Calculated properties

At the PBE level, cubic cesium lithium molybdate shows a ρ of 3.22 g/cm3, a decomposition energy (negative if stable) of -26 meV per atom and a crystal binding energy relative to isolated atoms of 5.22 eV atom⁻¹. At the DD-r²SCANH with spin-orbit coupling level, KBr·2H2O [I-42d] shows a computed E<sub>g</sub> of 7.78 eV. At the DD-r²SCANH with spin-orbit coupling level, Na3Au2O4F [C2/m] shows a computed E<sub>g</sub> of 4.20 eV. At the r²SCAN+rVV10 level, LaAuO [Pnma] shows a formation energy per atom of -2.23 eV atom⁻¹. At the r²SCAN+rVV10 level, MgFeO2(OH) [P3m1] shows a ρ of 3.41 g/cm3 and a crystal binding energy relative to isolated atoms of 4.90 eV atom⁻¹. At the r²SCAN level, Ca<sub>3</sub>Tb<sub>7</sub>Ga<sub>2</sub>Si<sub>4</sub> [C2] shows a cell volume per atom of 25.9 Å3/atom. At the r²SCAN+U level, VReCl<sub>6</sub> [Pmn2<sub>1</sub>] shows a cell volume per atom of 26.1 Å3/atom. According to r²SCAN, LiCuMnS<sub>2</sub> [P4<sub>2</sub>22] has a ρ of 3.62 g/cm3, a decomposition energy (negative if stable) of 71 meV per atom and a crystal binding energy relative to isolated atoms of 3.82 eV atom⁻¹.